N_O near the a-HfO2/a-In2O3 interface, 2.3 Å into the amorphous In2O3 from interface 1 by TASK (remark: one site in one model; shallow levels aren't counted; includes a wider rearrangement of the stack) → stable charge with the Fermi level at the VBM of amorphous In2O3 5 e, stable charge with the Fermi level at the CBM of amorphous In2O3 -1 e